Calculated properties

Formula & Symmetry & Functional & Average volume per atom [A^3/atom] \\
\hline
PdAu3 & P63/mmc & DFT (PBEsol) & 16.4 \\
ZnPb$_{2}$SnSe$_{2}$S$_{2}$ & P2$_{1}$/m & PET-OMat-S (machine-learned potential) & 28.0 \\
CaMgAg$_{4}$In$_{2}$ & C2/m & DFT (PBEsol) & 19.7 \\
Ba$_{4}$Sr$_{2}$N$_{3}$H$_{3}$ & C2/m & hybrid DFT (HSE06) & 21.8 \\